Computed values

Mn1 Sc2 Si2 Ti1 (space group P-4m2), Cr_Mn, on 1 of 4 sublattice sites; GGA-PBEsol; electronic density of states near the Fermi level (within about 0.4 eV): 0.859 states/eV per atom; degree of spin polarisation around EF: -2.77 %; total spin magnetic moment of the cell: 2.454 Bohr magnetons; maximum spin magnetic moment on a single atom: 1.316 Bohr magnetons